| Compound | Case | Theory | Length of the forming Zn–Br bond [Å] | Mayer bond order between the bond-forming Zn and Br atoms |
|---|---|---|---|---|
| BBr2CH2CH3 + Zn(C2H5)2 → BBr(CH2CH3)2 + Zn(C2H5)Br TS (ligand exchange, gas phase) | singlet reaction channel | ωB97X-D3(BJ) | 2.88 | 0.15 |